Simulation summary

PbHgSe2 (P4/mmm), on the lattice of PbHgTe2; DFT-HSE06; density of states within about 0.2 eV of the Fermi level: 0.331 states/eV per atom
hexagonal Ti3IrPdIn3 (P-6); HSE03; density of states within about 0.2 eV of the Fermi level: 0.476 states/eV per atom
trigonal Zr3S2Se2Te2 (P-3m1), -1% biaxial strain in the (0001) plane; LAK; density of states within about 0.2 eV of the Fermi level: 0.157 states/eV per atom
rhombohedral LiTmS2 (R-3m); PBEsol+SOC; density of states within about 0.2 eV of the Fermi level: 1.956 states/eV per atom; largest spin moment on one atom: 1.473 μB; largest orbital moment on one atom, in size: 2.539 μB